HISS+SOC gives GaCdAgTe3 (010) (Cm) (t_film = 4.4 Å) a calculated energy band gap of 2.75 eV. HSE06 predicts that Sn2CuPdLa (010) (P2_1/m) (t_film = 6.7 Å) has a calculated energy band gap of 0.00 eV. HSE06 gives Ni3Co4Ru (110) (Pmm2) (t_film = 10.1 Å) a calculated energy band gap of 0.00 eV. r²SCAN+rVV10 predicts that ordered Sn0.5Ge0.5Se0.875S0.125 (P1) has a calculated energy band gap of 1.06 eV. HISS predicts that Cr4V3 (R3m) has a calculated energy band gap of 0.00 eV. HSE06 gives ZnPt5 (101) (P4/mmm) (t_film = 10.7 Å) a calculated energy band gap of 0.00 eV. HSE06 gives Zn2Y3Si4 (C2/m) a calculated energy band gap of 0.00 eV. HSE06+D3 predicts that a freestanding sheet of LuH2Br (R-3m) (2 monolayers) has a calculated energy band gap of 2.42 eV. MS-B86bl predicts that AgSbSe (010) (Pnma) (t_film = 6.4 Å) has a calculated energy band gap of 0.88 eV. HISS+SOC predicts that the (0001) surface of Rh2Pd (P-3m1) (6.6 Å film) has a calculated energy band gap of 0.00 eV. HSE03 gives the (110) surface of La3NTeSe (P21/m) (7.6 Å film) a calculated energy band gap of 0.00 eV. evGW0@r²SCAN gives vacancy-ordered double perovskite rubidium hexabromostannate a calculated energy band gap of 3.82 eV. HSE06+D3 predicts that Si2OSe3 (C2/m) has a calculated energy band gap of 3.19 eV. LDA gives the (010) surface of Co3Pt3Ni2 (Immm) (9.3 Å film) a calculated energy band gap of 0.00 eV. HSE06 predicts that TlAgS (010) (Pnma) (t_film = 8.7 Å) has a calculated energy band gap of 1.96 eV. HSE06 gives LiCs2Sb (010) (Cmcm) (t_film = 13.1 Å) a calculated energy band gap of 0.38 eV.